First-principles data

LDA gives brookite TiO2 with 2 Gd for Ti and 1 O vacancy in 16 formula units (lowest arrangement found, stress-free) (remark: the same calculation in r2SCAN+rVV10 missed its lab check; the rutile cell is partly reconstructed; the rutile cell can't hold a distortion that may lower it; the brookite cell is partly reconstructed; these methods wrongly put other TiO2 phases below rutile; the brookite cell's phonons weren't tested) a total energy with respect to the rutile phase of -41.0 meV per formula unit.
r²SCAN+rVV10 gives anatase TiO2 with 1 Te for Ti in 16 formula units (stress-free) (remark: this method missed its lab check; these methods wrongly put other TiO2 phases below rutile) a total energy with respect to the rutile phase of 26.0 meV per formula unit.
PBEsol gives a brookite cell of 8 TiO2 units with silicon on 2 of its titanium sites (1 SQS cell, stress = 0) (remark: the same calculation in r2SCAN+rVV10 missed its lab check; these methods wrongly put other TiO2 phases below rutile; the brookite cell's phonons weren't tested) a total energy with respect to the rutile phase of -46.7 meV per formula unit.
HSE06 on r²SCAN+rVV10 geometries gives α-PbO2-type TiO2 with 2 Lu for Ti and 1 O vacancy in 16 formula units (lowest arrangement found, stress-free) (remark: the same calculation in r2SCAN+rVV10 missed its lab check; the rutile cell can't hold a distortion that may lower it; the α-PbO2-type cell is partly reconstructed; these methods wrongly put other TiO2 phases below rutile; the α-PbO2-type cell's phonons weren't tested) a total energy with respect to the rutile phase of -6.4 meV per formula unit.
LDA predicts that anatase TiO2 with 2 Gd for Ti and 1 O vacancy in 8 formula units (lowest arrangement found, stress-free) (remark: the same calculation in r2SCAN+rVV10 missed its lab check; the anatase cell is probably only metastable; the anatase cell is partly reconstructed; these methods wrongly put other TiO2 phases below rutile) has a total energy with respect to the rutile phase of -131.2 meV per formula unit.
HSE06 on r²SCAN+rVV10 geometries predicts that La-doped α-PbO2-type TiO2 (2 La_Ti + 1 V_O per 16 f.u.) (stress-free, lowest-energy arrangement identified) (remark: the same calculation in r2SCAN+rVV10 missed its lab check; the rutile cell is partly reconstructed; the rutile cell can't hold a distortion that may lower it; the α-PbO2-type cell is partly reconstructed; these methods wrongly put other TiO2 phases below rutile; the α-PbO2-type cell's phonons weren't tested) has a total energy with respect to the rutile phase of -101.8 meV per formula unit.
PBEsol predicts that (Sc, V) co-doped TiO2 in the α-PbO2 structure (1 Sc and 1 V on Ti sites per 8 f.u.) (stress-free, lowest-energy arrangement identified) (remark: the same calculation in r2SCAN+rVV10 missed its lab check; these methods wrongly put other TiO2 phases below rutile; the α-PbO2-type cell's phonons weren't tested) has a total energy with respect to the rutile phase of -29.3 meV per formula unit.
PBEsol predicts that an anatase cell of 16 TiO2 units with yttrium replacing 1 of the titanium atoms and 1 H in the interstices (stress-free, lowest-energy arrangement identified) (remark: the same calculation in r2SCAN+rVV10 missed its lab check; the rutile cell can't hold a distortion that may lower it; these methods wrongly put other TiO2 phases below rutile) has a total energy with respect to the rutile phase of -49.9 meV per formula unit.
r²SCAN+rVV10 gives a brookite cell of 8 TiO2 units with zirconium on 4 of its titanium sites (1 SQS cell, stress = 0) (remark: this method missed its lab check; the brookite cell is partly reconstructed; these methods wrongly put other TiO2 phases below rutile; the brookite cell's phonons weren't tested) a total energy with respect to the rutile phase of -58.4 meV per formula unit.
r²SCAN+rVV10 gives anatase TiO2 with 2 In for Ti and 2 Ta for Ti in 8 formula units (lowest arrangement found, stress-free) (remark: this method missed its lab check; these methods wrongly put other TiO2 phases below rutile) a total energy with respect to the rutile phase of 47.6 meV per formula unit.
r²SCAN+rVV10 predicts that a brookite (TiO2)_16 cell with 1 O missing and 1 Be occupying Ti positions (stress-free, lowest-energy arrangement identified) (remark: this method missed its lab check; the rutile cell is partly reconstructed; the rutile cell can't hold a distortion that may lower it; the brookite cell is partly reconstructed; these methods wrongly put other TiO2 phases below rutile; the brookite cell's phonons weren't tested) has a total energy with respect to the rutile phase of 2.9 meV per formula unit.
r²SCAN+rVV10 gives Pb-doped α-PbO2-type TiO2 (1 Pb_Ti + 1 V_O per 12 f.u.) (stress-free, lowest-energy arrangement identified) (remark: this method missed its lab check; the rutile cell is partly reconstructed; the rutile cell can't hold a distortion that may lower it; the α-PbO2-type cell is partly reconstructed; these methods wrongly put other TiO2 phases below rutile; the α-PbO2-type cell's phonons weren't tested) a total energy with respect to the rutile phase of -56.2 meV per formula unit.
LDA predicts that α-PbO2-type TiO2 with 1 La for Ti and 1 Ta for Ti in 8 formula units (lowest arrangement found, stress-free) (remark: the same calculation in r2SCAN+rVV10 missed its lab check; the rutile cell is partly reconstructed; the α-PbO2-type cell is partly reconstructed; these methods wrongly put other TiO2 phases below rutile; the α-PbO2-type cell's phonons weren't tested) has a total energy with respect to the rutile phase of -174.8 meV per formula unit.
PBEsol gives TiO2 in the anatase structure with 1 interstitial Mg accompanying 1 Mg-for-Ti substitution per 16 formula units (stress-free, lowest-energy arrangement identified) (remark: the same calculation in r2SCAN+rVV10 missed its lab check; the rutile cell can't hold a distortion that may lower it; these methods wrongly put other TiO2 phases below rutile) a total energy with respect to the rutile phase of -41.5 meV per formula unit.
r²SCAN+rVV10 predicts that an α-PbO2-type TiO2 supercell of 8 formula units with 1 Ti replaced by In and another 1 by Ta (stress-free, lowest-energy arrangement identified) (remark: this method missed its lab check; these methods wrongly put other TiO2 phases below rutile; the α-PbO2-type cell's phonons weren't tested) has a total energy with respect to the rutile phase of -48.3 meV per formula unit.
LDA gives an α-PbO2-type TiO2 supercell of 8 formula units with 4 Ti replaced by Sc and another 4 by Ta (stress-free, lowest-energy arrangement identified) (remark: the same calculation in r2SCAN+rVV10 missed its lab check; these methods wrongly put other TiO2 phases below rutile; the α-PbO2-type cell's phonons weren't tested) a total energy with respect to the rutile phase of -54.1 meV per formula unit.